DFT results

We ran PBE+D2 on a two-dimensional crystal of GeSb2Te4 (remark: doubtful: it includes the strain energy of another functional's geometry) and found that its formation enthalpy is 0.0 eV per atom.

When Cs2AgInBr6 (P4/mmm) is calculated with SevenNet-l3i5 (machine-learned potential), the formation enthalpy is -1.2 eV per atom.

When 4H-SiC (P63mc) (input structure: variant 1 in space group P63mc) is calculated with PBE+D3(BJ), the formation enthalpy is -0.3 eV per atom. In experiments on SiC (P63mc), the formation enthalpy is -66.6 kJ/mol (4H).

When Al4NP3 (R3m) is calculated with PET-MAD-S 1.6 (machine-learned potential), the formation enthalpy is -0.7 eV per atom.

We ran PBE on CdSnO2 (P4mm) (remark: doubtful: it includes the strain energy of another functional's geometry) and found that its formation enthalpy is -1.0 eV per atom.

We ran revPBE on Sr2HfTiO6 (P4/mmm) (remark: doubtful: it includes the strain energy of another functional's geometry) and found that its formation enthalpy is -3.2 eV per atom.

When PdCo5GeSi5 (Pmm2) is calculated with PBE (remark: doubtful: it includes the strain energy of another functional's geometry), the formation enthalpy is -0.3 eV per atom.

When NiAuSn6Bi2 (P2) is calculated with LDA, the formation enthalpy is -0.1 eV per atom.

We ran PW91 on Li3LaPAs (P3m1) (remark: doubtful: it includes the strain energy of another functional's geometry) and found that its formation enthalpy is -1.0 eV per atom.

When GdCr6Sn6 (Cmmm) is calculated with PBE+U, the formation enthalpy is 0.1 eV per atom.

We ran r2SCAN+D3(BJ) on Ga5AsSb4 (I-4) (remark: doubtful: it includes the strain energy of another functional's geometry) and found that its formation enthalpy is -0.3 eV per atom.

When NbWMo2 (Fm-3m) is calculated with r²SCAN (remark: doubtful: it includes the strain energy of another functional's geometry), the formation enthalpy is -0.1 eV per atom.

When Mn4CdO8 (C2/m) is calculated with PBE, the formation enthalpy is -1.6 eV per atom.

When VFe3N (Pm-3m) is calculated with PBEsol (remark: doubtful: it includes the strain energy of another functional's geometry), the formation enthalpy is -0.1 eV per atom.

We ran PBE on Sc4AlInN6 (C2) and found that its formation enthalpy is -1.3 eV per atom.

We ran PBE on In5Al2Sb7 (R3m) and found that its formation enthalpy is -0.1 eV per atom.